{"compound": "Al₃Ru₂", "space_group": "I4/mmm", "system": "structure type Os₂Al₃, shear plane (010), shear direction [100], other σ_ij = 0", "method": "r²SCAN", "distance between the Ru-Al neighbours that the load stretches most (at 0% shear strain) [Å]": 2.512, "distance between the Ru-Al neighbours that the load stretches most (at 1.4% shear strain) [Å]": 2.525, "distance between the Ru-Al neighbours that the load stretches most (at 3.5% shear strain) [Å]": 2.546, "distance between the Ru-Al neighbours that the load stretches most (at 7% shear strain) [Å]": 2.584, "distance between the Ru-Al neighbours that the load stretches most (at 10.5% shear strain) [Å]": 2.624, "distance between the Ru-Al neighbours that the load stretches most (at 14% shear strain) [Å]": 2.668}